First-principles data

* Rh2Pd2Be3Al in P4/mmm: r²SCAN energy above competing phases 6 meV/atom, states at Fermi level 0.16 per eV per atom
* SrPt3In2 in P6mm: r²SCAN energy above competing phases 4 meV/atom, states at Fermi level 0.25 per eV per atom
* Ba3NbBi5 in P63/mcm: r²SCAN+rVV10 energy above competing phases 78 meV/atom, states at Fermi level 0.58 per eV per atom
* ZrNb2O6F2 in Cmm2: r²SCAN energy above competing phases 92 meV/atom
* Zr3InB in Pm-3m: r²SCAN energy above competing phases 39 meV/atom, states at Fermi level 0.55 per eV per atom
* Rb2GeIBr3 in Cm: r²SCAN+rVV10 energy above competing phases 18 meV/atom
* PbMgSe2 in Pmmn: rev-vdW-DF2 energy above competing phases 49 meV/atom
* GaPSeS3 in P21/c: r²SCAN+rVV10 energy above competing phases 11 meV/atom
* Co4BeGaSi2 in P4/mmm: r²SCAN energy above competing phases 58 meV/atom, states at Fermi level 0.23 per eV per atom
* AcBiNb2O8 in C2: r²SCAN energy above competing phases 22 meV/atom
* double perovskite lanthanum magnesium titanate: r²SCAN energy above competing phases 39 meV/atom, cohesive energy 6.66 eV/atom
* MgPtSi in Pnma: r²SCAN energy above competing phases 106 meV/atom, states at Fermi level 0.33 per eV per atom
* Pb3O2(CO3) in Pna21: r²SCAN+rVV10 energy above competing phases 9 meV/atom
* SrMg5Sn3 in P4/mmm: r²SCAN energy above competing phases 76 meV/atom, states at Fermi level 0.26 per eV per atom
* LiIrS2 in P-3m1: r²SCAN energy above competing phases -7 meV/atom
* LiSbS2 in P41212: r²SCAN+rVV10 energy above competing phases 14 meV/atom